{"formula": "LaCu4Si2", "sg": "Cmmm", "case": "(041) surface", "xc": "RPBE", "energy of adsorption of NH (GGA-RPBE) [eV]": -0.28, "energy of adsorption of NH2 (GGA-RPBE) [eV]": -0.17, "NH adsorption energy minus NH2 adsorption energy using the RPBE functional [eV]": -0.11}
{"formula": "quaternary Heusler TiFeCoAl(110) surface", "xc": "RPBE", "energy of adsorption of NH (GGA-RPBE) [eV]": -1.04, "energy of adsorption of NH2 (GGA-RPBE) [eV]": -0.68, "NH adsorption energy minus NH2 adsorption energy using the RPBE functional [eV]": -0.35}
{"formula": "Ta2BS", "sg": "P63/mmc", "case": "(0001) surface, slab: large", "xc": "RPBE", "energy of adsorption of NH (GGA-RPBE) [eV]": -1.31, "energy of adsorption of NH2 (GGA-RPBE) [eV]": -0.96, "NH adsorption energy minus NH2 adsorption energy using the RPBE functional [eV]": -0.35}
{"formula": "orthorhombic Zr2Co2Zn intermetallic", "sg": "Immm", "case": "(112) surface plane", "xc": "RPBE", "energy of adsorption of NH (GGA-RPBE) [eV]": -0.83, "energy of adsorption of NH2 (GGA-RPBE) [eV]": -1.08, "NH adsorption energy minus NH2 adsorption energy using the RPBE functional [eV]": 0.25}